{"compound": "initially bare Si(111)-(2×2) adatom–rest-atom surface after adsorption of 7.8 HF per nm²", "system": "1.53 nm² surface cell", "method": "r2SCAN+rVV10", "remark": "a rebuilt layer, which a real surface needn't reach; from a provisional projection", "mean F-Si ICOHP for added F bonded to 1 Si [eV]": -8.62, "average F–Si ICOBI of added F atoms coordinated to 1 Si": 0.68}